orthorhombic titanium disilicide (space group Fddd, No. 70), substitutional Ca impurity at the Ti site (CaTi) by r²SCAN => q_Bader(Ca) 1.14 e, atomic magnetic moment of calcium 0 μ_B, relaxation volume ΔV_rel 15.6 Å3, shortest calcium-silicon distance 2.68 Å, shortest calcium-titanium distance 3.22 Å
Ta5N6 (space group P63/mcm), Ca migration by the interstitial mechanism by r²SCAN => Q_B(Ca, TS) from Bader charge analysis 1.23 e, local magnetic moment on Ca in the transition state 0 μ_B, saddle-point relaxation volume 22.3 Å3, d_min(Ca-N) at the TS 2.27 Å, d_min(Ca-Ta) at the TS 2.94 Å